First-principles data

When Au₃Rb₂ (space group Immm) (r2SCAN structure, axes a < b < c) is calculated with LAK, the (ρ₀λ)_a, constant mean free path is 24.1 ×10⁻¹⁶ Ω m², the product of bulk resistivity and electron mean free path for current along b, with constant mean free path is 23.6 ×10⁻¹⁶ Ω m², the ρ₀λ product along c (constant mean free path approximation) is 74.0 ×10⁻¹⁶ Ω m² and the resistivity scaling figure of merit ρλ (constant-λ approximation, from orientation-averaged σ) is 30.8 ×10⁻¹⁶ Ω m². When Ru on Mo's site in 2H-MoSe2 (space group P63/mmc) is calculated with r2SCAN+rVV10 with HSE06 band edges (remark: such peaks were too low in GaN), the luminescence band maximum for radiative capture of an electron by the defect with charge +1 is 0.63 eV. We ran r2SCAN + T-matrix on palladium on the silicon site (Pd_{Si}) in 4H-SiC (4H polytype, hexagonal (h) Si site, charge -1, 3 unpaired electrons) (remark: not checked against measurements; the defect's scattering is probably a little low; a weak resonance can come from the cell's size; leaves out scattering by the defect's spin or reorientation) and found that its phonon-scattering resonance frequency f_res is 3.9 THz. When an unsupported orthorhombic GeO₂(001) film (α-PbO₂ type, Pbcn, 3 cation layers) (indexed on a 4.3 × 5.3 × 4.8 Å cell, bare) is calculated with one-shot HSE06 on r2SCAN+rVV10 orbitals and geometries (remark: not checked against measurements), the bulk transformation energy from rutile (P42/mnm) to the polymorph from which the slab was cut is 115 meV per cation.